Computed values

| Crystal | Symmetry | Functional | Result |
|---|---|---|---|
| Rb2PdI5 | C2/m | r2SCAN with spin-orbit coupling | r²SCAN spin-splitting energy ΔE at the VBM 0.000 meV; valence-band-edge Rashba constant calculated with r²SCAN 0.00 eV Å; spin splitting at the bottom of the conduction band with the r2SCAN meta-GGA 0.000 meV; αR (CBM, r2SCAN) 0.00 eV Å; r2SCAN VBM valley splitting 0.000 meV |
| AgBiP2Se6 | R3 | r2SCAN with spin-orbit coupling | r²SCAN spin-splitting energy ΔE at the VBM 103 meV; spin splitting at the bottom of the conduction band with the r2SCAN meta-GGA 334 meV; r2SCAN VBM valley splitting 0.000 meV |
| BaCaLu2O5 | Cmcm | r2SCAN with spin-orbit coupling | r²SCAN spin-splitting energy ΔE at the VBM 0.000 meV; valence-band-edge Rashba constant calculated with r²SCAN 0.00 eV Å; spin splitting at the bottom of the conduction band with the r2SCAN meta-GGA 0.000 meV; αR (CBM, r2SCAN) 0.00 eV Å; r2SCAN VBM valley splitting 0.000 meV |
| Na5Tl2Cl7 | Cmmm | r2SCAN with spin-orbit coupling | r²SCAN spin-splitting energy ΔE at the VBM 0.000 meV; valence-band-edge Rashba constant calculated with r²SCAN 0.00 eV Å; spin splitting at the bottom of the conduction band with the r2SCAN meta-GGA 0.000 meV; αR (CBM, r2SCAN) 0.00 eV Å; r2SCAN VBM valley splitting 0.000 meV |
| Bi2CdSe4 | C2/m | r2SCAN with spin-orbit coupling | r²SCAN spin-splitting energy ΔE at the VBM 0.000 meV; valence-band-edge Rashba constant calculated with r²SCAN 0.00 eV Å; spin splitting at the bottom of the conduction band with the r2SCAN meta-GGA 0.000 meV; αR (CBM, r2SCAN) 0.00 eV Å; r2SCAN VBM valley splitting 0.000 meV |
| Pb3(AsO4)2 | C2 | r2SCAN with spin-orbit coupling | r²SCAN spin-splitting energy ΔE at the VBM 1 meV; spin splitting at the bottom of the conduction band with the r2SCAN meta-GGA 53 meV; r2SCAN VBM valley splitting 1 meV |
| Cs3LiPb4 | R3m | r2SCAN with spin-orbit coupling | r²SCAN spin-splitting energy ΔE at the VBM 246 meV; spin splitting at the bottom of the conduction band with the r2SCAN meta-GGA 38 meV; αR (CBM, r2SCAN) 0.61 eV Å; r²SCAN single-axis weight of the spin polarisation at the bottom of the conduction band 87 %; overall uniaxial spin fraction at the conduction band minimum in r²SCAN 50 % |
| CsWTc2As3 | P21/m | r2SCAN with spin-orbit coupling | r²SCAN spin-splitting energy ΔE at the VBM 0.000 meV; valence-band-edge Rashba constant calculated with r²SCAN 0.00 eV Å; spin splitting at the bottom of the conduction band with the r2SCAN meta-GGA 0.000 meV; αR (CBM, r2SCAN) 0.00 eV Å; r2SCAN VBM valley splitting 0.000 meV |
| RbScSe2 | R-3m | r2SCAN with spin-orbit coupling | r²SCAN spin-splitting energy ΔE at the VBM 0.000 meV; valence-band-edge Rashba constant calculated with r²SCAN 0.00 eV Å; spin splitting at the bottom of the conduction band with the r2SCAN meta-GGA 0.000 meV; αR (CBM, r2SCAN) 0.00 eV Å; r2SCAN VBM valley splitting 0.000 meV |
| Rb4SnSbI3 | P3m1 | r2SCAN with spin-orbit coupling | r²SCAN spin-splitting energy ΔE at the VBM 161 meV; spin splitting at the bottom of the conduction band with the r2SCAN meta-GGA 35 meV; αR (CBM, r2SCAN) 0.85 eV Å; r²SCAN single-axis weight of the spin polarisation at the bottom of the conduction band 50 %; overall uniaxial spin fraction at the conduction band minimum in r²SCAN 50 % |
| Cs2CdSe2 | Ibam | r2SCAN with spin-orbit coupling | r²SCAN spin-splitting energy ΔE at the VBM 0.000 meV; valence-band-edge Rashba constant calculated with r²SCAN 0.00 eV Å; spin splitting at the bottom of the conduction band with the r2SCAN meta-GGA 0.000 meV; αR (CBM, r2SCAN) 0.00 eV Å; r2SCAN VBM valley splitting 0.000 meV |
| demicheleite-(Cl) (BiSCl) | Pnma | r2SCAN with spin-orbit coupling | r²SCAN spin-splitting energy ΔE at the VBM 0.000 meV; valence-band-edge Rashba constant calculated with r²SCAN 0.00 eV Å; spin splitting at the bottom of the conduction band with the r2SCAN meta-GGA 0.000 meV; αR (CBM, r2SCAN) 0.00 eV Å; r2SCAN VBM valley splitting 0.000 meV |
| CaMg2N2 | P-3m1 | r2SCAN with spin-orbit coupling | r²SCAN spin-splitting energy ΔE at the VBM 0.000 meV; valence-band-edge Rashba constant calculated with r²SCAN 0.00 eV Å; spin splitting at the bottom of the conduction band with the r2SCAN meta-GGA 0.000 meV; αR (CBM, r2SCAN) 0.00 eV Å; r2SCAN VBM valley splitting 0.000 meV |
| AgVCl6 | R-3 | r2SCAN with spin-orbit coupling | r²SCAN spin-splitting energy ΔE at the VBM 0.000 meV; valence-band-edge Rashba constant calculated with r²SCAN 0.00 eV Å; spin splitting at the bottom of the conduction band with the r2SCAN meta-GGA 0.000 meV; αR (CBM, r2SCAN) 0.00 eV Å; r2SCAN VBM valley splitting 0.000 meV |
| LaAuO2 | R-3m | r2SCAN with spin-orbit coupling | r²SCAN spin-splitting energy ΔE at the VBM 0.000 meV; valence-band-edge Rashba constant calculated with r²SCAN 0.00 eV Å; spin splitting at the bottom of the conduction band with the r2SCAN meta-GGA 0.000 meV; αR (CBM, r2SCAN) 0.00 eV Å; r2SCAN VBM valley splitting 0.000 meV |
| KNaLu2O4 | R-3m | r2SCAN with spin-orbit coupling | r²SCAN spin-splitting energy ΔE at the VBM 0.000 meV; valence-band-edge Rashba constant calculated with r²SCAN 0.00 eV Å; spin splitting at the bottom of the conduction band with the r2SCAN meta-GGA 0.000 meV; αR (CBM, r2SCAN) 0.00 eV Å; r2SCAN VBM valley splitting 0.000 meV |